Simulation summary

Formula & Space group & Theory & Remark & E_mix (ref. RhCuAl and RhNiAl, both Fmmm) [meV atom⁻¹] \\
\hline
intermetallic Rh2CuNiAl2 & Fmm2 & vdW-DF & doubtful: it includes the strain energy of another functional's geometry & 22.03 \\